Simulation summary

Within hybrid DFT (HSE06), In2Ga2TeSe3Cl4 (space group P1) is found to have a magnetization M of 0.00 μB per atom. CsNbWO6 (space group Cc) was studied in DFT (r2SCAN), where its magnetization M equals 0.00 μB per atom.